DFT results

Within HISS, self-trapped holes (a peroxide at charge +2) in amorphous In-Ga-Zn oxide (In:Ga:Zn = 1:4:1) (remark: a learned potential made the glass; not checked against measurements, and a related check on crystals missed) is found to have an inter-site SD of the +2/0 charge transition level (CTL) for sites at the top of the VB of 0.23 eV and an inter-site SD of the +2/0 charge transition level (CTL) with respect to E_VBM, for sites at the top of the VB of 0.27 eV.